Formula; System; Theory; Remark; Initial-state zinc 1s core-electron binding energy minus its mean value in the film without defects [eV]; Initial-state ΔBE(Zn 1s) vs. the same atom without the defect [eV]
amorphous InGaZnO4 with a low mass density of 5.53 g cm⁻³; "Zn atom (bonded to 4 O; 3.14 Å from the defect) at interstitial H (charge -1; as H on metal; nearest metals Zn at 1.6 Å, Ga at 2.0 Å, Zn at 3.0 Å, Zn at 3.1 Å and In at 3.2 Å)"; r2SCAN meta-GGA; "not checked against measurements; a learned potential made the glass; usually not the lowest form at this charge; without the cell's charged background, about 0.2 eV higher per unit of positive charge; with the core hole its sign may differ"; -0.39; -0.34